Computed values

Within r2SCAN+rVV10, P-6m2 InSe(0001) on I4/mmm Rb2HgO2(001) is found to have a W_sep of 0.20 J/m^2, a shortest film–substrate distance of 3.51 angstrom and a potential step due to the interface dipole of 1.39 eV.
a crystalline Ag3Mo gate on amorphous HfO2 was studied in r2SCAN (remark: a learned potential made the glass), where its work function Φ of the detached electrode equals 4.218 eV and its work of adhesion Wad for rigid separation equals 1.251 J/m^2.
the Ti9Se2(100) [Pbam]/BN(110) [F-43m] interface was studied in r2SCAN+rVV10 with HSE06 band edges (remark: this method failed a lab check: a barrier's change between two metals on one substrate), where its Schottky barrier height for electrons equals 3.05 eV and its Schottky barrier height for holes equals 2.74 eV.
Within r2SCAN+rVV10 with HSE06 band edges, Fm-3m KI(100) on Pnna GeAsSe(001) is found to have a valence band step from GeAsSe to KI of -0.07 eV and a conduction band step from GeAsSe to KI of 2.37 eV.
Within r2SCAN+rVV10, a MoSi2N4/SnS2 heterobilayer is found to have an interlayer binding energy per unit area of 16.06 meV/Å^2, an interface spacing of 3.365 angstrom and an interface dipole barrier of -0.088 eV.
Within r2SCAN+rVV10, CaAgAs(0001) [P-62m]/CaCrO4(100) [I41/amd] is found to have a W_sep of 1.10 J/m^2, a shortest film–substrate distance of 2.24 angstrom and a potential step due to the interface dipole of -2.52 eV.
BaZnO2(01-12) [P3121]/PbZrO3(001) [Pbam] was studied in r2SCAN+rVV10, where its W_sep equals 1.76 J/m^2, its shortest film–substrate distance equals 1.98 angstrom and its potential step due to the interface dipole equals -0.26 eV.
the β-Ga2O3/β-Al1.25In0.5Ga0.25O3 heterojunction, coherently strained to (010)-oriented β-Ga2O3 was studied in a dielectric-dependent hybrid+SOC, where its conduction band step from β-Ga2O3 to β-Al1.25In0.5Ga0.25O3 equals 0.429 eV, its calculated energy gap of β-Ga2O3 equals 5.041 eV and its calculated energy gap of β-Al1.25In0.5Ga0.25O3 equals 5.590 eV.
Within HSE06+SOC, the CdTe/Hg0.25Cd0.75S0.0625Te0.9375 heterojunction, coherently strained to (001)-oriented CdTe is found to have a conduction band step from CdTe to Hg0.25Cd0.75S0.0625Te0.9375 of -0.405 eV, a valence band step from Hg0.25Cd0.75S0.0625Te0.9375 to CdTe of -0.117 eV, a calculated energy gap of CdTe of 1.266 eV and a calculated energy gap of Hg0.25Cd0.75S0.0625Te0.9375 of 0.745 eV.
Within r2SCAN with HSE06 band edges, a VAu2 contact on AlN(000-1) (remark: this method failed its lab check) is found to have a Schottky barrier height for electrons of 2.83 eV and a Schottky barrier height for holes of 2.78 eV.
amorphous Lu0.8Al0.2O1.5 deposited on GaN was studied in r2SCAN with hybrid band edges (remark: a learned potential made the glass), where its valence band step from Lu0.8Al0.2O1.5 to GaN equals 1.271 eV.
a ScB12 contact on InGaP2(110) was studied in r2SCAN with HSE06 band edges (remark: this method failed its lab check), where its Schottky barrier height for electrons equals 0.40 eV and its Schottky barrier height for holes equals 1.34 eV.
the In0.875Al0.125As0.1875P0.8125/Al0.0625In0.9375P heterojunction, coherently strained to (001)-oriented InP was studied in HSE06+SOC, where its conduction band step from In0.875Al0.125As0.1875P0.8125 to Al0.0625In0.9375P equals 0.004 eV, its valence band step from Al0.0625In0.9375P to In0.875Al0.125As0.1875P0.8125 equals 0.072 eV, its calculated energy gap of In0.875Al0.125As0.1875P0.8125 equals 1.407 eV and its calculated energy gap of Al0.0625In0.9375P equals 1.483 eV.
Cu3Al(100) [Pmmn]/GaAs(110) [F-43m] was studied in r2SCAN+rVV10, where its shortest film–substrate distance equals 2.38 angstrom and its potential step due to the interface dipole equals 0.44 eV.
Within r2SCAN+rVV10, Cu2HgGeS4(103) [I-42m]/ScAl3N4(010) [Cm] [wurtzite (11-20)] is found to have a W_sep of 1.02 J/m^2, a shortest film–substrate distance of 1.79 angstrom and a potential step due to the interface dipole of 1.35 eV.
a FeB4 contact on ZnO(0001) was studied in r2SCAN, where its interfacial energy σ equals 0.24 J/m^2.
Within r2SCAN with HSE06 band edges, LuZr on amorphous ZrO2 (remark: a learned potential made the glass; doubtful) is found to have a Schottky barrier height for holes of 4.272 eV.
CuAl(001) [C2/m]/V(100) [Im-3m] was studied in r2SCAN+rVV10, where its W_sep equals 3.72 J/m^2, its shortest film–substrate distance equals 2.44 angstrom and its CPD equals 0.61 eV.
Within r2SCAN+rVV10 with HSE06 band edges, the WTe2(001) [Pmn21]/InN(0001)A [P63mc] interface (remark: this method failed a lab check: a barrier's change between two metals on one substrate) is found to have a Schottky barrier height for electrons of -0.77 eV and a Schottky barrier height for holes of 1.45 eV.
Within r2SCAN+rVV10 with HSE06 band edges, Bi(0001) on HfO2(001) (tetragonal zirconia structure) is found to have a Schottky barrier height for electrons of 1.88 eV.
Cu2ZnGeSe4(001) [I-42m] deposited on AgAuF4(100) [I4/mcm] was studied in r2SCAN+rVV10 with HSE06 band edges, where its valence band step from AgAuF4 to Cu2ZnGeSe4 equals 1.34 eV and its conduction band step from AgAuF4 to Cu2ZnGeSe4 equals -0.17 eV.
the β-Al1.25In0.25Ga0.5O3/β-Ga1.25Al0.75O3 heterojunction, coherently strained to (−201)-oriented β-Al1.25In0.25Ga0.5O3 was studied in a dielectric-dependent hybrid+SOC (remark: this method failed a lab check: barrier for holes), where its valence band step from β-Ga1.25Al0.75O3 to β-Al1.25In0.25Ga0.5O3 equals 0.033 eV.
Within r2SCAN, a HfNi2Si2 contact on ZnS(001) is found to have an interfacial energy σ of 0.19 J/m^2.
KO(111) [Cmce]/Mg2Sn(111) [Fm-3m] was studied in r2SCAN+rVV10, where its W_sep equals 1.04 J/m^2, its shortest film–substrate distance equals 2.08 angstrom and its potential step due to the interface dipole equals -3.66 eV.